Simulation summary

According to r²SCAN+rVV10, scandium-doped wurtzite AlN (20.8% of cation sites) (0 GPa, Al38Sc10N48 quasirandom supercell, single configuration) has a volume per cation site of 22.16 Å³, a c/a ratio of 1.565 and a mean internal parameter u of 0.3885.
At the r²SCAN+rVV10 level, wurtzite Al0.67Sc0.33N in which Be replaces 4.17% of the cations and O replaces 4.17% of the anions (0 GPa, Al30Sc16Be2N46O2 quasirandom supercell, single configuration) shows a volume per cation site of 22.88 Å³, a c/a ratio of 1.522 and a mean internal parameter u of 0.3944.
At the r²SCAN+rVV10 level, polar orthorhombic (Pca21) HfO2 with Mg on 3.12% of the cation sites and compensating vacancies on 1.56% of the O sites (clamped to the polar phase's (111) plane at -1% biaxial strain, in its own lowest orientation, one quasi-random Hf31MgO63 cell) shows a volume per cation site of 32.76 Å³ and a mean in-plane stress (positive if tensile) of -3.7 GPa.
At the r²SCAN+rVV10 level, cubic zinc-blende GaN with 8.33% of the cations substituted by Zn and 8.33% by Si (0 GPa, Ga40Zn4Si4N48 quasirandom supercell, single configuration) shows a volume per cation site of 22.29 Å³.
At the r²SCAN+rVV10 level, polar orthorhombic (Pca21) Hf0.5Zr0.5O2 with Ce on 25% of the cation sites (stress-free, one quasi-random Hf12Zr12Ce8O64 cell, lowest unconstrained path found for polarization reversal in 32 formula units) (remark: the saddle is unconfirmed) shows a volume per cation site (at the transition state) of 35.26 Å³ and a computed band gap (at the transition state) of 2.4 eV.
At the r²SCAN+rVV10 level, wurtzite AlN with Zn on 8.33% of the cation sites and Si on 8.33% of the cation sites ((0001) film at +3% biaxial strain, one quasi-random Al40Zn4Si4N48 cell) shows a volume per cation site of 21.63 Å³, a c/a ratio of 1.533, a mean internal parameter u of 0.3890 and a mean in-plane stress (positive if tensile) of 12.5 GPa.
According to r²SCAN+rVV10, ZrO2:Y (Pca2₁, 6.25% cation-site substitution, 1.56% of O sites vacant for charge balance) ((001) film, -1% biaxial strain, Zr30Y2O63 SQS cell, homogeneous polarization switching with polar and spacer layers interchanged) has a volume per cation site (at the transition state) of 33.79 Å³ and a computed band gap (at the transition state) of 4.0 eV.
According to r²SCAN+rVV10, HfO2:Sr (Pca2₁, 3.12% cation-site substitution, 1.56% of O sites vacant for charge balance) (epitaxially strained to the (001) plane of the polar phase at -3% biaxial strain, in its own lowest-energy orientation, single Hf31SrO63 SQS) has a volume per cation site of 32.83 Å³ and a mean in-plane stress (positive if tensile) of -5.1 GPa.
At the r²SCAN+rVV10 level, polar o-HfO2 with 3.12% of the cations replaced by C (mechanically free, single SQS configuration Hf31CO64, uniform polarization flip, spacer layers turn polar and polar layers turn into spacers) shows a volume per cation site (at the transition state) of 35.21 Å³ and a computed band gap (at the transition state) of 4.7 eV.
According to r²SCAN+rVV10, polar o-phase ZrO2 (Pca2_1) doped with Sc on 6.25% of cation sites, with 1.56% of the O sites vacant for charge compensation and a further 1.56% vacant uncompensated (cell relaxed to zero stress, single Zr30Sc2O62 SQS, all units switched together through Pbcm, oxygen penetrating the cation planes) has a volume per cation site (at the transition state) of 32.94 Å³ and a computed band gap (at the transition state) of 1.3 eV.
According to r²SCAN+rVV10, Y,Ge-codoped polar orthorhombic (Pca2_1) ZrO2 with Y on 12.5% and Ge on 6.25% of the cation sites and compensating vacancies on 3.12% of the O sites (0 GPa, Zr26Y4Ge2O62 quasirandom supercell, single configuration) (remark: the polar phase is strongly distorted) has a volume per cation site of 34.37 Å³ and a mean polar displacement of the anions from their fluorite sites of 0.225 Å.
According to r²SCAN+rVV10, Zr-substituted polar orthorhombic HfO2 (50% of cation sites) with plane-by-plane dopant filling of adjacent cation planes normal to the Pca2_1 c axis (Hf16Zr16O64 cell at zero stress, coherent polarization reversal along the Pbcm pathway, O ions moving across the cation planes) has a volume per cation site (at the transition state) of 32.63 Å³ and a computed band gap (at the transition state) of 4.7 eV.
At the r²SCAN+rVV10 level, polar o-HfO2 with 25% of the cations replaced by Ce (cell relaxed to zero stress, single Hf24Ce8O64 SQS, all units switched together through Pbcm, oxygen penetrating the cation planes) shows a volume per cation site (at the transition state) of 34.42 Å³ and a computed band gap (at the transition state) of 2.0 eV.
At the r²SCAN+rVV10 level, hexagonal AlN (layered, sheets fixed flat) with an average B cation-site occupancy of 16.7% and the dopants in successively filled adjacent layers perpendicular to c (Al40B8N48 supercell, zero stress) shows a volume per cation site of 19.48 Å³ and a c/a ratio of 1.394.
According to r²SCAN+rVV10, polar o-ZrO2 with 9.38% of the cations replaced by Ti (0 GPa, Zr29Ti3O64 quasirandom supercell, single configuration) has a volume per cation site of 33.60 Å³ and a mean polar displacement of the anions from their fluorite sites of 0.259 Å.
According to r²SCAN+rVV10, lutetium-doped wurtzite GaN (41.7% of cation sites) (no applied stress, one quasirandom Ga28Lu20N48 supercell, single-domain homogeneous reversal by way of the h-BN-type structure) has a volume per cation site (at the transition state) of 25.78 Å³, a c/a ratio (at the transition state) of 1.308 and a computed band gap (at the transition state) of 1.5 eV.